monoclinic Ba2CoSi2O7 (double counting: following, bands: pbesol, kelvin: 300) was studied in PBEsol+DMFT at 300 K, where its minimum of the magnetic-ion character at the VBM and at the CBM (DMFT, 0 if gapless or if the gap is set by a wide band) equals 78 %.

orthorhombic Ti6InSb (space group Amm2) was studied in r2SCAN, where its cell volume per atom equals 18.0 Å3/atom.

hexagonal Sc2Tc3Fe (space group P6_3/mmc) was studied in r2SCAN, where its calculated density equals 7.46 g/cm³, its energy relative to competing phases equals 3 meV per atom, its atomization energy per atom equals 5.53 eV/atom and its density of states at the Fermi energy equals 0.76 per eV per atom.

Within r2SCAN, the (3 0 1) surface of tetragonal IrAu8 (space group I4/mmm) is found to have a work function φ of 5.29 eV.

rhombohedral Cd4MnS5 (space group R3m) was studied in r2SCAN, where its maximum local moment m_max equals 4.22 μB, its magnetisation μ_0M equals 0.00 T and its energy gain of the FM state over the most stable alternative spin configuration equals -67 meV per magnetic atom.

orthorhombic Ti4GaC2 (space group Cmcm) was studied in r2SCAN, where its B_0 equals 179 GPa.

Within r²SCANh, K2Mg3H8 (space group Cmmm) is found to have a cell volume per atom of 12.2 Å3/atom.

Within r2SCAN, the (2 0 -1) surface of monoclinic Mn2Fe3 (space group C2/c) is found to have a work function φ of 4.48 eV.